Calculated properties

Sc4O (Cmce), (041) surface by DFT (r2SCAN) (remark: on (041), next to Sc) → dissociative chemisorption energy of H2 with fragments on neighbouring sites at the r²SCAN level -2.47 eV
InRu4Hf3 (Im-3m) by DFT (r2SCAN) → E_f -0.71 eV/atom
4H-strontium manganite (P6_3/mmc) by DFT (r2SCAN) → E_f -2.63 eV/atom
InZn2AgS4 (I-42m) by DFT (r2SCAN) → r2SCAN high-frequency relative permittivity 6.00